First-principles data

At the r2SCAN meta-GGA level, Co2FeHf6N6 (Fmmm, orthorhombic) shows a density of 12.74 g/cm³, a mean distance to the nearest neighbour of 2.067 Å, a lattice constant a of 4.424 Å, a lattice constant b of 11.79 Å, a lattice constant c of 13.27 Å and a mean distance from Co to its 2 nearest neighbours of 1.956 Å.
At the r2SCAN meta-GGA level, Ca4Mg6ZnIn3 (P1) shows a density of 3.213 g/cm³, a mean distance to the nearest neighbour of 3.013 Å, a lattice constant a of 6.071 Å, a lattice constant b of 7.831 Å, a lattice constant c of 8.956 Å and a mean distance from Zn to its 10 nearest neighbours of 3.108 Å.
According to r2SCAN meta-GGA, In4Zr3HfN8 (I4mm, tetragonal) has a density of 8.601 g/cm³, a mean distance to the nearest neighbour of 2.284 Å, a lattice constant a of 4.565 Å, a lattice constant c of 18.97 Å, a mean distance from Hf to its 6 nearest neighbours of 2.303 Å and a mean distance from Zr to its 6 nearest neighbours of 2.320 Å.
According to rVV10, At2BrCl5 (Cm) has a density of 4.426 g/cm³, a mean distance to the nearest neighbour of 2.614 Å, a lattice constant a of 9.507 Å, a lattice constant b of 6.577 Å, a lattice constant c of 8.126 Å and a β of the conventional cell of 91.04 °.